DFT results

| crystal | symmetry | measured | functional | heat of formation [eV per atom] |
|---|---|---|---|---|
| TlGaSe₂ (thallium gallium selenide) | C2/c | - | r²SCAN+rVV10 | -0.62 |
| V₂AlAs₃ | P3 | - | r²SCAN+rVV10 | -0.52 |
| Er₈Mn₇O₂₄ | P1̄ | - | r²SCAN+U | -3.07 |
| GaGeSb | P3̄m1 | - | r²SCAN+rVV10 | -0.05 |
| SrZnAl₂S₅ | C222 | - | DFT-r2SCAN | -1.44 |
| W₄Si₃ | I4/mmm | - | DFT-r2SCAN | -0.05 |
| CaI₂ (calcium diiodide) | P4₂/mnm | CaI2 (P-3m1): formation enthalpy -533.5 kJ/mol (single crystal, 298 K) | r²SCAN+rVV10 | -1.80 |
| MgZrV₂Ge₂ | I4mm | - | DFT-PBEsol | -0.39 |
| PtAlNbO6 | P312 | - | DFT-r2SCAN | -2.14 |
| K₂Mg₂Al₂(OH)F₁₁ | P2₁2₁2₁ | - | DFT-r2SCAN | -3.46 |
| Mn₃IrC | Pm3̄m | - | DFT-r2SCAN | -0.16 |
| BaY₂WTe₆ | P6₃/m | - | DFT-r2SCAN | -1.16 |